Calculated properties

DFT-r2SCAN gives MgS (magnesium sulphide) in P3m1, no. 156 a volumetric mass density of 2.072 g/cm³, a mean nearest-neighbour (NN) spacing of 2.447 Å, an a-axis lattice constant of 4.001 Å, a cell parameter along the c axis of 65.14 Å and a mean distance between the magnesium site and the 4 closest atoms of 2.448 Å. In the lab, MgS (Fm-3m) shows a density of 2.68 g/cm³ (pycnometry).